A Zn atom (bonded to 4 O; 3.53 Å from the defect) at an O vacancy (charge +2; the missing O was bonded to 1 In, 1 Ga and 1 Zn; nearest metals In at 2.3 Å, Zn at 2.4 Å, Ga at 2.7 Å, Zn at 2.9 Å and Zn at 3.5 Å) in reduced-density amorphous InGaZnO4 (ρ = 4.75 g cm⁻³) was studied in r²SCAN (remark: not checked against measurements; a learned potential made the glass; includes a lasting rearrangement of the glass; without the cell's charged background, about 0.2 eV higher per unit of positive charge; with the core hole its sign may differ), where its initial-state Zn 1s binding-energy shift (relative to its element's mean in the defect-free film) equals 0.45 eV and its initial-state Zn 1s binding-energy shift (relative to the same atom without the defect) equals -0.08 eV.
A Zn atom (bonded to 4 O; 3.56 Å from the defect) at an O vacancy (charge +2; the missing O was bonded to 2 In, 1 Ga and 1 Zn; nearest metals Zn at 2.2 Å, Ga at 2.4 Å, In at 2.4 Å, In at 2.6 Å and Zn at 3.5 Å) in amorphous multicomponent oxide with In, Ga and Zn cations in a mole ratio of 2:1:1 was studied in r²SCAN (remark: not checked against measurements; a learned potential made the glass; without the cell's charged background, about 0.2 eV higher per unit of positive charge; with the core hole its sign may differ), where its initial-state Zn 1s binding-energy shift (relative to its element's mean in the defect-free film) equals 0.35 eV and its initial-state Zn 1s binding-energy shift (relative to the same atom without the defect) equals 0.20 eV.
Within r²SCAN, a Zn atom (bonded to 4 O and 1 H; to 4 O without the defect; 1.83 Å from the defect) at interstitial H (charge -1; as H on metal; nearest metals Zn at 1.7 Å, Zn at 1.8 Å, Ga at 2.2 Å, Zn at 2.9 Å and Zn at 3.1 Å) in amorphous multicomponent oxide with In, Ga and Zn cations in a mole ratio of 1:1:2 (remark: not checked against measurements; a learned potential made the glass; usually not the lowest form at this charge; includes a lasting rearrangement of the glass; without the cell's charged background, about 0.2 eV higher per unit of positive charge; with the core hole its sign may differ) is found to have an initial-state Zn 1s binding-energy shift (relative to its element's mean in the defect-free film) of 0.50 eV and an initial-state Zn 1s binding-energy shift (relative to the same atom without the defect) of 0.18 eV.